Task: estimate the r²SCAN result for trigonal Ti4Ta9V5Ge6C12 (P3m1).
Answer: cell volume per atom 12 Å³ per atom

Task: estimate the r²SCAN result for tetragonal ZnGa2GeP4 (P-42m).
Answer: cell volume per atom 20 Å³ per atom

Q: What does r²SCAN give for Hf4Ni2O (Fd-3m)?
A: The cell volume per atom is 16 Å³ per atom.

Task: estimate the r²SCAN result for Ni3Sn-type Ni3In.
Answer: cell volume per atom 13 Å³ per atom